First-principles data

Within HSE06-D3(BJ) on r2SCAN+rVV10 geometries, a bilayer of SnSSe (Se-Sn-S from the bottom) on GaSe in AbbA CbA stacking (sites lettered from the bottom, anions in capitals, strained to a common lattice) (remark: not checked against measurements; sensitive to the layer spacing, which this method didn't relax) is found to have a ΔE_stack w.r.t. AbbA BaC of -3.16 meV per unit cell.